| crystal | space group | theory | compression modulus [GPa] |
|---|---|---|---|
| Co3PtSi8 | Pm-3m | HISS | 213 |
| AgBa<sub>2</sub>As | R3m | DFT-PBEsol | 23 |
| Ta2NbAsP2 | Cc | GAM | 200 |
| AuIr<sub>3</sub> | R-3m | DFT-r2SCAN | 294 |
| SnFeMnNb | F-43m | HISS | 234 |
| BaSrSn | F-43m | DFT-PBEsol | 24 |
| Cu<sub>2</sub>TiCaGe | I-4m2 | DFT-HSE06 | 83 |
| orthorhombic Mg4STeSe2 | Amm2 | DFT-PBEsol | 46 |
| Sn<sub>8</sub>AuAgIr<sub>2</sub> | I4/mmm | DFT-PBEsol | 94 |
| WZrGe | P-62m | DFT-PBEsol | 192 |
| MgNi2Al | P4/mmm | MACE-MPA-0 (machine-learned potential) | 112 |
| TiZrSi | I4/mmm | PET-OMat-S (machine-learned potential) | 125 |